Computed values

formula	functional	energy referenced to the starting point [eV]
Cu: the Cu(111) surface with 1 Cu, 2 O and 1 S added, structure e35e62	r2SCAN	-1.74
Si: the Si(001) surface with 1 Sb, 1 Si and 3 H added, structure b35f54	r2SCAN	-2.34